Calculated properties

clean (111) facet of Cu, reaction Hf(NEtMe)4 → C12H31HfN4* + H* (by C-H scission; Hf(NEtMe)4 = tetrakis(ethylmethylamido)hafnium) at a full inhibitor layer of butanethiol (bound by BuSH → C4H9S* + ½ H2; 6.1 per nm²), less one molecule per cell,, 1.48 nm² supercell, gas pressure 10 Pa
functional: transition-state theory on optB88-vdW//r2SCAN+rVV10
remark: not checked against measurements; a surface atom is drawn up, over an unknown barrier; an unconfirmed saddle; with estimated vibrations
log10 of the reverse rate constant in s⁻¹ (250 °C): 10.0

clean TiN (100) facet, reaction RuO4 → RuO3* + O* at a full inhibitor layer of isopropanol (bound by iPrOH → C3H7O* + ½ H2; 5.0 per nm²), less one molecule per cell,, 1.78 nm² supercell, gas pressure 10 Pa
functional: transition-state theory on optB88-vdW//r2SCAN+rVV10
remark: not checked against measurements; from a constrained structure, not a true saddle; other bonds change too; with estimated vibrations
log10 of the reverse rate constant in s⁻¹ (250 °C): 10.5

amorphous Al2O3 with 7.2 OH per nm², reaction O-H* + Hf(MeCp)2Me2 → O-Hf(MeCp)2Me* + CH4 (Hf(MeCp)2Me2 = dimethylbis(methylcyclopentadienyl)hafnium), 2.22 nm² cell, gas at 10 Pa
functional: transition-state theory on rev-vdW-DF2//r2SCAN+rVV10
remark: this method missed its lab check on sticking probabilities; one patch of a glass that a learned potential made; the slab has a lower form
log10 of the reverse rate constant in s⁻¹ (250 °C): -8.5
log10 of the reaction probability per collision (250 °C): -1.3

a-Ta2O5 slab with 4.7 surface OH per nm², reaction O-H* + MoO2Cl2 → O-MoO2Cl* + HCl, 1.27 nm² supercell, gas pressure 10 Pa
functional: transition-state theory on r2SCAN+rVV10
remark: this method missed its lab check on sticking probabilities; a higher saddle may lie on the way; a lower path may exist; a proton moves first, over the path's highest saddle; one patch of a glass that a learned potential made; other bonds change too; the slab has a lower form; with estimated vibrations
log10 of the reverse rate constant in s⁻¹ (250 °C): 12.6
log10 of the reaction probability per collision (250 °C): 0.0

N-MoF5* on AlN(0001) (surface Al terminated by 75% NH2 and 25% NH3), formed by reaction of MoF6 with N-H* and elimination of HF, reaction MoF5* + H2 → MoHF4* + HF, 1.00 nm² supercell, gas pressure 10 Pa
functional: transition-state theory on r2SCAN+rVV10
remark: not checked against measurements; a lower path may exist; the adsorbed by-product has given its proton to another atom; the polar slab has an unscreened field; the precursor's own reaction is doubtful; the reference surface relaxed to a lower form
log10 of the reverse rate constant in s⁻¹ (250 °C): 9.9

bare Mo(110), reaction Ru(PhEt)(Et-chd) → C16H21Ru* + H* (by C-H scission; Ru(PhEt)(Et-chd) = (1-ethyl-1,4-cyclohexadiene)(ethylbenzene)ruthenium), 1.12 nm² cell, gas at 10 Pa
functional: transition-state theory on rev-vdW-DF2//r2SCAN+rVV10
remark: this method missed its lab check on sticking probabilities; crowded by its periodic images
log10 of the reverse rate constant in s⁻¹ (250 °C): 6.4
log10 of the reaction probability per collision (250 °C): 0.0

clean (110) facet of W, reaction HfCp(NMe2)3 → C11H22HfN3* + H* (by C-H scission; HfCp(NMe2)3 = (cyclopentadienyl)tris(dimethylamido)hafnium) at a full inhibitor layer of trimethoxy(propyl)silane (bound by Si(nPr)(OMe)3 → SiC5H13O2* + CH2O* + ½ H2; 2.0 per nm²), 1.48 nm² supercell, gas pressure 10 Pa
functional: transition-state theory on optB88-vdW//r2SCAN+rVV10
remark: not checked against measurements; a product has no bond to the surface, and might desorb; the inhibitors move aside, over an unknown barrier; with estimated vibrations
log10 of the reverse rate constant in s⁻¹ (250 °C): 4.8

wurtzite CoO(0001) with 5.7 bridging OH per nm² (a model of cobalt's native oxide), reaction [C6H6N]* + Hf(NMe2)4 → NMe2* + [C6H6N]Hf(NMe2)3 (Hf(NMe2)4 = tetrakis(dimethylamido)hafnium) at a full inhibitor layer of aniline (bound by aniline + OH* → C6H6N* + H2O; 3.6 per nm²), less one molecule per cell,, 1.40 nm² cell, gas at 10 Pa
functional: transition-state theory on r2SCAN+rVV10
remark: not checked against measurements; a higher saddle may lie on the way; from a constrained structure, not a true saddle; in the adsorbed product the ligand only bridges to the surface; the products lie above the transition state; the top may be a constrained point on the way into the layer; with estimated vibrations
log10 of the reverse rate constant in s⁻¹ (250 °C): 9.1

clean (001) surface of C54-TiSi2, reaction Ru(cymene)(chd) → C16H21Ru* + H* (by C-H scission; Ru(cymene)(chd) = (1,3-cyclohexadiene)(p-cymene)ruthenium), 1.57 nm² supercell, gas pressure 10 Pa
functional: transition-state theory on optB88-vdW//r2SCAN+rVV10
remark: r2SCAN+rVV10 missed its lab check on sticking probabilities; a higher saddle may lie on the way; the slab has a lower form
log10 of the reverse rate constant in s⁻¹ (250 °C): 7.1
log10 of the reaction probability per collision (250 °C): 0.0

a-SiO2 slab with 4.1 surface OH per nm², reaction O-H* + Hf(NMe2)4 → O-Hf(NMe2)3* + HNMe2 (Hf(NMe2)4 = tetrakis(dimethylamido)hafnium) at a full inhibitor layer of (3-aminopropyl)triethoxysilane (bound by APTES + H* → SiC7H18NO2* + C2H6O; 1.4 per nm²), less one molecule per cell,, 1.45 nm² supercell, gas pressure 10 Pa
functional: transition-state theory on rev-vdW-DF2//r2SCAN+rVV10
remark: not checked against measurements; from a constrained structure, not a true saddle; one patch of a glass that a learned potential made; the slab has a lower form; with estimated vibrations
log10 of the reverse rate constant in s⁻¹ (250 °C): 3.6
log10 of the reaction probability per collision (250 °C): -0.9

hydroxylated monoclinic ZrO2(-111) facet bearing 4.5 bridging OH groups per square nanometer, reaction O-H* + Zr(NMe2)4 → O-Zr(NMe2)3* + HNMe2 (Zr(NMe2)4 = tetrakis(dimethylamido)zirconium), 1.33 nm² supercell, gas pressure 10 Pa
functional: transition-state theory on r2SCAN+rVV10
remark: this method missed its lab check on sticking probabilities; a lower path may exist
log10 of the reverse rate constant in s⁻¹ (250 °C): 6.3
log10 of the reaction probability per collision (250 °C): 0.0

amorphous HfO2 with 6.7 OH per nm², reaction O-H* + HfCp(NMe2)3 → O-Hf(C5H5)(NMe2)2* + HNMe2 (HfCp(NMe2)3 = (cyclopentadienyl)tris(dimethylamido)hafnium) at a full inhibitor layer of CF3COOH (bound by CF3COOH + OH* → C2O2F3* + H2O; 4.2 per nm²), 1.19 nm² cell, gas at 10 Pa
functional: transition-state theory on optB88-vdW//r2SCAN+rVV10
remark: not checked against measurements; a surface atom is drawn up, over an unknown barrier; an unconfirmed saddle; one patch of a glass that a learned potential made; with estimated vibrations
log10 of the reverse rate constant in s⁻¹ (250 °C): 4.9